DFT results

hexagonal Sr2NiCuSb2 (space group P-6m2), +1.2% biaxial strain in the (0001) plane
functional: PBEsol
remark: without LO-TO splitting
highest Γ-point phonon frequency: 199 1/cm